First-principles data

Co2(AsO4)(OH) (cobalt(II) arsenate hydroxide) (Cc, #9) by r2SCAN+U → net magnetization 0.00 μ_B/atom
Ga5Au2Ag3O10 (R3m, #160) by r2SCAN meta-GGA → net magnetization 0.00 μ_B/atom
KBH4 (potassium tetrahydridoborate) (P4/nmm, #129) by DFT (PBE) → net magnetization 0.00 μ_B/atom
Zr2ThO6 (Pmmn, #59) by r2SCAN meta-GGA → net magnetization 0.00 μ_B/atom